Computed values

NbCoPdSi₂ (I4̄m2) by PET-OMat-S (machine-learned potential) => ΔH_f -0.5 eV/atom
Na₃Tl₂Br₅ (C2/m) by r2SCAN+SOC => ΔH_f -1.5 eV/atom
RbKLi₂Te₂ (P4mm) by r²SCAN => ΔH_f -1.3 eV/atom
Y2Rh3Zn (R-3m) by PBEsol => ΔH_f -0.7 eV/atom
In₂CH₂ (P3̄m1) by HSE06 => ΔH_f 0.7 eV/atom
TaVAl2 (P4/mmm) by HSE06 => ΔH_f -0.3 eV/atom
Sr2TaNbO7 (Cm) by LDA (remark: doubtful: it includes the strain energy of another functional's geometry) => ΔH_f -3.3 eV/atom
SrCaAsBr (R3m) by SCAN (remark: doubtful: it includes the strain energy of another functional's geometry) => ΔH_f -1.8 eV/atom
NaGeH₃ (P2₁/m) by SG4 => ΔH_f 0.0 eV/atom
NaPS₃ (Immm) by vdW-DF3-opt2 => ΔH_f -0.6 eV/atom
LiMgBO₃ (P1̄) by MACE-MPA-0+D3(BJ) (machine-learned potential) => ΔH_f -2.7 eV/atom
MgRh2NiC (P4/mmm) by rev-vdW-DF2 => ΔH_f -0.3 eV/atom
SnZr3STe7 (P3m1) by LDA => ΔH_f -0.8 eV/atom
Tl₃TeCl (C2/m) by LDA (remark: doubtful: it includes the strain energy of another functional's geometry) => ΔH_f -0.4 eV/atom
NbZr₃C₄ (Pmmm) by r²SCAN => ΔH_f -1.0 eV/atom
Nb₂Ni (I4/mcm) by MS-PBEl => ΔH_f -0.2 eV/atom
TiMoSi₄ (P4/mmm) by SCAN+rVV10 => ΔH_f -0.4 eV/atom
TaHf₂W₃ (P4/mmm) by OFR2 => ΔH_f 0.1 eV/atom
InGa₄P₂Sb₃ (R3m) by HSE06 => ΔH_f -0.3 eV/atom
VGeAs (I4mm) by PBEsol => ΔH_f -0.3 eV/atom
RbKO (F4̄3m) by LAK => ΔH_f -1.2 eV/atom
In₂Ga₄AlN₇ (Imm2) by BEEF-vdW (remark: doubtful: it includes the strain energy of another functional's geometry) => ΔH_f -0.4 eV/atom
La₂NiTe (R3̄m) by r2SCAN+rVV10 => ΔH_f -0.9 eV/atom
Mg₆SeO₅ (P31m) by r2SCAN-L => ΔH_f -2.5 eV/atom